DFT results

Compound, Case, Method, Remark, Result
C in place of one Ti atom 3.1 Å below the Si/Ti-terminated TiSi(210) surface, "axes b < c < a, C relaxes off the site", BEEF-vdW on rescaled rev-vdW-DF2 geometries, the same calculation in rev-vdW-DF2 missed its lab check on pure metals, ΔE_f(C_Ti) vs. CH4(g) − 2 H2(g) and solid Ti 5.43 eV; segregation energy ΔE_seg referenced to a like site 5.1 Å beneath the surface (negative values favour this site) -0.32 eV
"Nb_Co in CoSi2(110) (Co/Si-terminated, site depth 3.8 Å)", -, rev-vdW-DF2, "this method missed its lab check on pure metals; metastable, as the impurity lies lower away from the site", "formation energy of substitutional Nb on the Co site, referenced to solid Nb and ferromagnetic solid Co 2.30 eV"
"Rh_Si in PtSi(011) (Si termination, depth 3.1 Å)", axes b < a < c, BEEF-vdW on rescaled rev-vdW-DF2 geometries, the same calculation in rev-vdW-DF2 missed its lab check on pure metals, Rh_Si defect formation energy with chemical potentials from solid Rh and solid Si 1.15 eV; segregation energy ΔE_seg referenced to a like site 5.1 Å beneath the surface (negative values favour this site) -0.26 eV
"Rh_Al in Al3Ta(110) (Al termination, depth 1.1 Å)", -, r2SCAN+rVV10 on rescaled rev-vdW-DF2 geometries, the same calculation in rev-vdW-DF2 missed its lab check on pure metals, Rh_Al defect formation energy with chemical potentials from solid Rh and solid Al -0.06 eV; segregation energy ΔE_seg referenced to a like site 4.0 Å beneath the surface (negative values favour this site) -0.96 eV
Hf in place of one Si atom 0.5 Å below the Si/Ti-terminated C54-TiSi2(131) surface, "axes a < b < c, Hf relaxes off the site", RPBE on rescaled rev-vdW-DF2 geometries, the same calculation in rev-vdW-DF2 missed its lab check on pure metals, Hf_Si defect formation energy with chemical potentials from solid Hf and solid Si 0.06 eV; segregation energy ΔE_seg referenced to a like site 4.6 Å beneath the surface (negative values favour this site) -1.20 eV
Si-terminated hexagonal MoSi2(10-11) surface with one Si atom of its top plane replaced by I, I relaxes off the site, rev-vdW-DF2, this method missed its lab check on pure metals, "energy to replace one silicon atom with iodine, referred to gaseous HI less half a molecule of H2 and to solid silicon -0.72 eV; segregation energy ΔE_seg referenced to a like site 4.5 Å beneath the surface (negative values favour this site) -4.94 eV"
"Zr_Al in Al3Ti(110) (Al termination, depth 4.0 Å)", -, rev-vdW-DF2, this method missed its lab check on pure metals, Zr_Al defect formation energy with chemical potentials from solid Zr and solid Al 0.42 eV
substitutional Ir at the Nb site 1.2 Å below the Si-terminated NbSi2(10-12) surface, -, BEEF-vdW on rescaled rev-vdW-DF2 geometries, the same calculation in rev-vdW-DF2 missed its lab check on pure metals, Ir_Nb defect formation energy with chemical potentials from solid Ir and solid Nb 0.00 eV; segregation energy ΔE_seg referenced to a like site 4.1 Å beneath the surface (negative values favour this site) -0.99 eV